DFT results

Compound & System & Functional & Remark & Cu–Cu separation of the most stretched neighbour pair at the critical strain (peak stress) [Å] & Largest free-volume sphere radius at peak stress, measured to the nearest nucleus [Å] & Largest lateral relative displacement of neighbouring atom pairs at maximum stress [Å] \\
\hline
Σ35 (513)[11-2] symmetric tilt grain boundary in fcc Cu & pulled perpendicular to the grain boundary at 0 K, cross-sectional lattice fixed, 40 sites, minimum width 4.4 Å, boundaries spaced 12 Å, plane waves to 450 eV, strain counted from the clean bicrystal & r2SCAN & a rearranged structure's, as its atoms slid first & 4.11 & 2.2 & 1.1 \\